- HfMoSi2C4 (P3m1): mBEEF calculated band gap 0.00 eV
- V11Mo (Immm), uniaxial strain ε = +0.75% along [010]: r2SCAN+SOC calculated band gap 0.00 eV